First-principles data

[DFT-PBEsol] KNaEuNbO5 [P4/nmm], point defect Sn(Nb), sublattice concentration 1/4: unit-cell parameter a = 5.636 Å, unit cell dimension c = 8.303 Å, average distance from the dopant site to its 5 nearest neighbors = 2.016 Å, change in average atomic volume = 0.529 %
[DFT-r2SCAN] Ta4CuGa [I422], point defect Co(Cu), sublattice concentration 1/4: unit-cell parameter a = 6.250 Å, unit cell dimension c = 4.999 Å, average distance from the dopant site to its 10 nearest neighbors = 2.603 Å, change in average atomic volume = -0.360 %
[DFT-r2SCAN] ZrPdAs [P63/mmc], Au substituting for Pd, 1 in 12: unit-cell parameter a = 4.199 Å, unit cell dimension c = 14.14 Å, average distance from the dopant site to its 3 nearest neighbors = 2.571 Å, change in average atomic volume = 0.336 %
[DFT-r2SCAN] BaPd6Sb4 [P-6m2], point defect Cd(Sb) (9-fold site), sublattice concentration 1/12: unit-cell parameter a = 7.716 Å, unit cell dimension c = 4.342 Å, average distance from the dopant site to its 9 nearest neighbors = 2.841 Å, change in average atomic volume = 0.033 %